Crystal; Symmetry; Case; measured; Method; Remark; Result
HgBeS2; P-4m2; -0.75% uniaxial deformation along [001]; -; vdW-DF3-opt2; -; volume per atom 19.4 Å^3/atom
Nb3Hf; Fm-3m; -; -; PBEsol+SOC; -; "density of states N(E) averaged over approximately EF ± 0.2 eV 1.612 states/eV per atom; Fermi-surface average of vF 4.593 10⁵ m/s"
CaAl2S4; I422; -; -; PBEsol+SOC; -; electron effective mass m* 0.48 m_e
ZnCd2MgO4; R3m; shear strain of +1.8% between the [0001] and [11-20] directions; -; MACE-MPA-0 (machine-learned potential); -; softest optical mode frequency at q = 0 (negative if unstable) 31.53 cm⁻¹
Au2N2C2SO; Pm; biaxially strained by +1% in the (001) plane; -; PET-OMat-S+D3(BJ) (machine-learned potential); -; softest optical mode frequency at q = 0 (negative if unstable) 64.71 cm⁻¹
trigonal BaSi2; P-3m1; -; BaSi2 (Pnma): formation enthalpy -36.6 kcal/mol (298 K); PET-OMAD-S (machine-learned potential); -; E_f -0.41 eV per atom
Pt2Mo-type VNi2; Immm; -0.8% biaxial strain in the (010) plane; -; AM05; -; "density of states N(E) averaged over approximately EF ± 0.2 eV 0.854 states/eV per atom; Fermi-surface average of vF 3.550 10⁵ m/s"
Pd4Zn2GaSn; P4/mmm; -; -; r2SCAN+SOC; -; volume per atom 15.1 Å^3/atom
CoIrTa; P63/mmc; -; -; MACE-MPA-0 (machine-learned potential); -; volume per atom 14.0 Å^3/atom
ZnAgZr; P-6m2; -; -; DFT-PBEsol; -; E_f -0.22 eV per atom
HfMnFeP2; F222; -; -; AM05; -; density of states N(E) averaged over approximately EF ± 0.4 eV 0.608 states/eV per atom
CuZr2Mg; P4mm; -; -; WC; -; volume per atom 19.3 Å^3/atom
AgNiIr10; I4/mmm; -; -; DFT (LDA); doubtful: it includes the strain energy of another functional's geometry; excess enthalpy over a mechanical mixture of P4/mmm Ir5Ni and P4/mmm Ir5Ag 40.23 meV atom⁻¹
Ga2Te3; R-3m; on the lattice of In2Te3; -; r2SCAN+rVV10; -; softest optical mode frequency at q = 0 (negative if unstable) -89.91 cm⁻¹
2H-NbS2; -; biaxially strained by +1.2% in the (0001) plane; -; HSE06+D3(BJ); -; volume per atom 18.0 Å^3/atom
InB4NSb4; R3m; -; -; PET-MAD-S 1.6 (machine-learned potential); -; softest optical mode frequency at q = 0 (negative if unstable) 44.22 cm⁻¹
Ti2MoAu; Fm-3m; -; -; DFT (LDA); -; E_f -0.34 eV per atom
AlCuNi2; P4/mmm; -; -; DFT-HSE06; -; softest optical mode frequency at q = 0 (negative if unstable) 168.3 cm⁻¹
Be2CdS2Se; Imm2; -; -; DFT-PBEsol; -; volume per atom 17.9 Å^3/atom
AuRb3C4N4; R3c; -; -; DFT-PBEsol; -; E_f -0.13 eV per atom
CaAsN; P21/m; -; -; rev-vdW-DF2; -; volume per atom 18.6 Å^3/atom
Mg2ZnCdO4; I-4; -; -; DFT (LDA); -; "directionally averaged hole effective mass (harmonic mean) 0.910 m_e; highest zone-center phonon frequency of the computed cell 574.0 cm⁻¹; excess enthalpy over a mechanical mixture of I-42d MgCdO2 and I-42d MgZnO2 10.01 meV atom⁻¹"
B2NP; R3m; +4.5% biaxial strain in the (10-10) plane; -; DFT-r2SCAN; without LO-TO splitting; highest Γ-point phonon frequency 918 cm⁻¹
B2AsSb; R3m; -; -; RPA@r2SCAN; -; E_f 0.10 eV per atom